DFT results

r2SCAN on HSE06 geometries gives a Ge-for-Zr substitution neighboring a La-for-Zr substitution in monoclinic zirconia (P2<sub>1</sub>/c, #14) (charge 0, spin 1/2, about C1 symmetry, nucleus: Zr with 7 O at 2.02 to 2.37 Å, 2.13 Å from the atom with the most spin) (remark: a lower, rearranged state exists; the isotropic part lacks core polarization; in a test radical the isotropic part was over 25% off the all-electron value) a Zr-91 spin-dipolar hyperfine constant A<sub>dip</sub> (A∥ = A<sub>iso</sub> + 2A_dip) of -0.68 MHz.